| crystal | symmetry | system | method | result |
|---|---|---|---|---|
| Ag5Bi3Sb4 | Pmm2 | - | PET-MAD-S 1.6 (machine-learned potential) | volume per atom 25.3 Å3/atom |
| GaAlBN3 | #156 | - | GGA-PBEsol | volume per atom 9.3 Å3/atom |
| Co-Ti-Sn compound CoTiSn | #194 | - | GGA-PBE | formation energy per atom -0.31 eV atom⁻¹ |
| tungsten molybdenum telluride (WMoTe4) | #187 | (0001) plane strained biaxially by -3% | rev-vdW-DF2 | average in-plane normal stress (+ tensile, − compressive) -5.129 GPa |